First-principles data

With r²SCAN+rVV10, we obtain for tetragonal Ba2InO3I (space group P4/nmm) a 1L electron affinity of 4.36 eV, a monolayer thickness t (top to bottom atomic plane) of 13.94 Å, a layer strain upon isolation from the bulk of -0.2 %, a center-to-center distance between adjacent layers in the bulk of 16.76 Å and a d_min (interlayer, atom to atom) of 4.19 Å.
With r²SCAN+rVV10, we obtain for orthorhombic LiTlO (space group Pmmn) a 1L electron affinity of 4.13 eV, a monolayer thickness t (top to bottom atomic plane) of 5.36 Å, a center-to-center distance between adjacent layers in the bulk of 8.38 Å and a d_min (interlayer, atom to atom) of 3.88 Å.
Calculations on tetragonal Pb(PF6)2 (space group P-4m2) with r²SCAN+rVV10 yield a 1L electron affinity of 3.38 eV, a monolayer thickness t (top to bottom atomic plane) of 7.08 Å, a layer strain upon isolation from the bulk of -1.1 %, a center-to-center distance between adjacent layers in the bulk of 7.20 Å and a d_min (interlayer, atom to atom) of 2.88 Å.